{"formula": "the aqueous equilibrium [Pt(C2H3N3)(H2O)3]²⁺ + C2H3N3 ⇌ [Pt(C2H3N3)2(H2O)2]²⁺ + H2O", "case": "ligand, in any protonation state: 1,2,4-triazole", "xc": "r2SCAN-D4/SMD//B3LYP-D4 with no outer waters", "remark": "the same calculation in ωB97M-V/SMD missed its lab check; the method's mean absolute error on like measurements is 10.1 log units", "lg K for complex formation at 25 °C": 12.2}
{"formula": "Cl⁻ coordination to the [SnCl(H2O)3]⁺ cation in water, giving neutral [SnCl2(H2O)] with loss of 2 H2O", "xc": "LC-ωPBE-D3(BJ)/SMD//B3LYP-D4 with no outer waters", "remark": "the same calculation in ωB97M-V/SMD missed its lab check; the method's mean absolute error on like measurements is 10.4 log units", "lg K for complex formation at 25 °C": 11.1}
{"formula": "the aqueous equilibrium [Mn(C2H8N2)(H2O)4]²⁺ + C2H8N2 ⇌ [Mn(C2H8N2)2(H2O)2]²⁺ + 2 H2O", "case": "ligand, in any protonation state: ethylenediamine", "xc": "r2SCAN-D4/SMD//B3LYP-D4 with 12 explicit outer waters", "remark": "the same calculation in ωB97M-V/SMD missed its lab check; the method's mean absolute error on like measurements is 2.9 log units; a structure keeps a stray imaginary mode", "lg K for complex formation at 25 °C": 4.6}
{"formula": "binding of the C2H4NO2⁻ anion to [VO(H2O)5]²⁺ yielding [VO(C2H4NO2)(H2O)3]⁺ + 2 H2O in water", "case": "ligand, in any protonation state: glycinate", "xc": "r2SCAN-D4/SMD//B3LYP-D4 with 12 explicit outer waters", "remark": "the same calculation in ωB97M-V/SMD missed its lab check; the method's mean absolute error on like measurements is 2.9 log units; a structure keeps a stray imaginary mode", "lg K for complex formation at 25 °C": 9.0}
{"formula": "C2O4²⁻ binding step [Ru(C2O4)2(H2O)2]⁻ + C2O4²⁻ ⇌ [Ru(C2O4)3]³⁻ + 2 H2O in water", "case": "ligand, in any protonation state: oxalate", "xc": "ωB97M-V/SMD//B3LYP-D4 with 12 explicit outer waters", "remark": "this method missed its lab check; the method's mean absolute error on like measurements is 2.5 log units", "lg K for complex formation at 25 °C": 1.2, "standard reaction free energy ΔG° at 25 °C [kJ/mol]": -7.1}
{"formula": "aqueous ligand exchange [Pt(H2O)4]²⁺ + I⁻ → [PtI(H2O)3]⁺ + H2O", "xc": "ωB97M-V/C-PCM//B3LYP-D4 with no outer waters", "remark": "the same calculation in ωB97M-V/SMD missed its lab check", "lg K for complex formation at 25 °C": 17.5}
{"formula": "binding of C6H18N4 to [Ru(H2O)6]³⁺ in water to give [Ru(C6H18N4)(H2O)2]³⁺ and 4 H2O", "case": "ligand, in any protonation state: triethylenetetramine", "xc": "PBE0-D3(BJ)/SMD//B3LYP-D4 with no outer waters", "remark": "the same calculation in ωB97M-V/SMD missed its lab check; the method's mean absolute error on like measurements is 10.0 log units", "lg K for complex formation at 25 °C": 58.7}
{"formula": "conversion of aqueous [Cr(NO3)(H2O)5]²⁺ to [Cr(NO3)2(H2O)4]⁺ by uptake of NO3⁻ and loss of H2O", "case": "ligand, in any protonation state: nitrate", "xc": "ωB97M-V/C-PCM//B3LYP-D4 with no outer waters", "remark": "the same calculation in ωB97M-V/SMD missed its lab check", "lg K for complex formation at 25 °C": 8.0}
{"formula": "reaction [Co(H2O)6]³⁺ + Br⁻ ⇌ [CoBr(H2O)5]²⁺ + H2O in aqueous solution", "xc": "r2SCAN-D4/SMD//B3LYP-D4 with 12 explicit outer waters", "remark": "the same calculation in ωB97M-V/SMD missed its lab check; the method's mean absolute error on like measurements is 2.9 log units; a species may have a lower form", "lg K for complex formation at 25 °C": -0.1}
{"formula": "conversion of aqueous [Co(C2H3O2)(H2O)5]²⁺ to [Co(C2H3O2)2(H2O)4]⁺ by uptake of C2H3O2⁻ and loss of H2O", "case": "ligand, in any protonation state: acetate", "xc": "PBE0-D3(BJ)/SMD//B3LYP-D4 with 12 explicit outer waters", "remark": "the same calculation in ωB97M-V/SMD missed its lab check; the method's mean absolute error on like measurements is 3.3 log units", "lg K for complex formation at 25 °C": 5.8}
{"formula": "the aqueous equilibrium [Ga(H2O)6]³⁺ + C6H18N4 ⇌ [Ga(C6H19N4)(OH)(H2O)2]³⁺ + 3 H2O", "case": "ligand, in any protonation state: triethylenetetramine", "xc": "PBE0-D3(BJ)/SMD//B3LYP-D4 with 12 explicit outer waters", "remark": "the same calculation in ωB97M-V/SMD missed its lab check; the method's mean absolute error on like measurements is 3.3 log units", "lg K for complex formation at 25 °C": 24.6}
{"formula": "the aqueous equilibrium [Co(C2H8N2)(H2O)4]³⁺ + C2H8N2 ⇌ [Co(C2H8N2)2(H2O)2]³⁺ + 2 H2O", "case": "ligand, in any protonation state: ethylenediamine", "xc": "r2SCAN-D4/SMD//B3LYP-D4 with 12 explicit outer waters", "remark": "the same calculation in ωB97M-V/SMD missed its lab check; the method's mean absolute error on like measurements is 2.9 log units; a structure keeps a stray imaginary mode", "lg K for complex formation at 25 °C": 18.2}
{"formula": "the aqueous equilibrium [Cu(C5H7O2)(H2O)4]⁺ + C5H7O2⁻ ⇌ [Cu(C5H7O2)2(H2O)] + 3 H2O", "case": "ligand, in any protonation state: acetylacetonate", "xc": "r2SCAN-D4/SMD//B3LYP-D4 with 12 explicit outer waters", "remark": "the same calculation in ωB97M-V/SMD missed its lab check; the method's mean absolute error on like measurements is 2.9 log units", "lg K for complex formation at 25 °C": 10.7}
{"formula": "reaction [Cr(C2O4)(H2O)4]⁺ + C2O4²⁻ ⇌ [Cr(C2O4)2(H2O)2]⁻ + 2 H2O in aqueous solution", "case": "ligand, in any protonation state: oxalate", "xc": "PBE0-D3(BJ)/SMD//B3LYP-D4 with 12 explicit outer waters", "remark": "the same calculation in ωB97M-V/SMD missed its lab check; the method's mean absolute error on like measurements is 3.3 log units", "lg K for complex formation at 25 °C": 11.2}
{"formula": "the aqueous equilibrium [Ce(H2O)8]³⁺ + C4H4O4²⁻ ⇌ [Ce(C4H4O4)(H2O)8]⁺", "case": "ligand, in any protonation state: succinate", "xc": "ωB97M-V/SMD//B3LYP-D4 with 12 explicit outer waters", "remark": "this method missed its lab check; the method's mean absolute error on like measurements is 2.5 log units", "lg K for complex formation at 25 °C": 5.8, "standard reaction free energy ΔG° at 25 °C [kJ/mol]": -32.8}
{"formula": "the aqueous equilibrium [Co(C2H4NO2)(H2O)4]²⁺ + C2H4NO2⁻ ⇌ [Co(C2H4NO2)2(H2O)2]⁺ + 2 H2O", "case": "ligand, in any protonation state: glycinate", "xc": "ωB97M-V/SMD//B3LYP-D4 with no outer waters", "remark": "this method missed its lab check; the method's mean absolute error on like measurements is 9.3 log units", "lg K for complex formation at 25 °C": 24.1, "standard reaction free energy ΔG° at 25 °C [kJ/mol]": -137.4}